When ordered Hf0.5Ti0.5SnS4 (space group C2/m, no. 12) (+3.6% biaxial (001) strain at constant perpendicular cell length) is calculated with r2SCAN, the energy relative to the unstrained cell is 18.86 meV/atom and the mean in-plane stress, positive in tension is 3.545 GPa.
When Ba2RuAu (space group R3m) is calculated with PET-OMat-S (machine-learned potential), the lowest optical phonon at the zone centre (negative if imaginary) is 50.76 cm⁻¹.
When CsVCl6 (space group R-3m) is calculated with evGW@r2SCAN, the theoretical band gap is 4.3 eV.
When MnCo7 (space group P4/mmm) is calculated with SevenNet-l3i5 (machine-learned potential), the volume is 10 Å³/atom.
When Y4Hf3Zr3O18 (space group Cm) (at 7.5 GPa) is calculated with PBEsol, the hole mass (harmonic mean over directions) is 1.225 m_e.
When ordered HgS0.5Se0.5 (space group R3m, no. 160) (38% unlike-species pairs, R3m ordering) is calculated with r2SCAN, the energy relative to the R3m order with 25% unlike pairs is 0.086 meV/atom.
When ZnNbVO6 (space group Cm, no. 8) (under uniaxial strain of +2% in the [100] direction) is calculated with M08-HX, the theoretical band gap is 7.4 eV.
When MgSn3O4 (space group P4mm, no. 99) is calculated with MACE-MPA-0+D3(BJ) (machine-learned potential), the energy of formation is -1.7 eV/atom.